Calculated properties

* PtCuW2 [Pmmm]: optB88-vdW atomic volume 14.9 Å³/atom
* Sn3S4Se2 [C2/m], -4.5% uniaxial strain along [010]: HSE12 calculated direct band gap 2.011 eV